Calculated properties

Formula, Symmetry, Case, Functional, Average outward displacement of the defect's nearest neighbors [angstrom], Largest atomic shift in the host crystal [angstrom]
VCoPt14, "P4/mmm, no. 123", "Co_Pt^0 (site 3 of 5), supercell size: 32 atoms", r2SCAN, -0.034, 0.067
ordered Zr0.5Ti0.5AsTe, "Imm2, no. 44", "Te_Ti^0, supercell size: 30 atoms", r2SCAN, 0.142, 0.191
La2Rh3Zn, "R-3m, no. 166", "La_Rh^0, supercell size: 24 atoms", r2SCAN, 0.121, 0.380
ordered In0.25Ga0.5Al0.25As, "I-42m, no. 121", "V_As^0, supercell size: 32 atoms", r2SCAN, -0.169, 0.890